{"formula": "PtSi", "sg": "Pnma, orthorhombic", "case": "Cl_Si center", "xc": "RPBE", "remark": "not checked against measurements; the crystal distorts easily, so it may depend on the cell", "E_f − E_f,min for Cl sites, Si-rich limit bounded by zero native defect formation energy [eV]": 0.27}
{"formula": "Al-Y compound Al3Y", "sg": "P6_3/mmc", "case": "Cl-on-Al substitution", "xc": "GGA-PBEsol", "remark": "not checked against measurements", "E_f − E_f,min for Cl sites, Al-rich limit bounded by zero native defect formation energy [eV]": 0.02}